Calculations on a surface Co atom (bonded to 9 Co, and to C and Mo of the adsorbate; level with the adsorbate-free surface's top heavy atom) beside intact adsorbed Mo(CO)6 on bare Co(0001) (coverage 1.19 per nm²) with r2SCAN ΔSCF on r2SCAN+rVV10 geometries (remark: its lab check passed, but had no case like this; its calibration, in a metal, may not carry over; at best metastable, as a reacted form is lower; about the mean of a spin-split line) yield a core-level Co 2p3/2 binding energy (from the Fermi level, calibrated to one measured line) of 778.41 eV.
Calculations on a surface Co atom (bonded to H and 7 Si, and to Al of the adsorbate; 0.4 Å below the adsorbate-free surface's top heavy atom) beside reacted AlHMe2 (split into CH3Al (on Co and Si), H (on Co and Si) and CH3 (on Si)) on uncovered (111) face of CoSi2 with a terminal silicon–cobalt–silicon trilayer (coverage 0.91 per nm²) with RPBE ΔSCF on r2SCAN+rVV10 geometries (remark: its lab check passed, but had no case like this; its calibration, in a metal, may not carry over; other products may be lower) yield a core-level Co 2p3/2 binding energy (from the Fermi level, calibrated to one measured line) of 778.57 eV.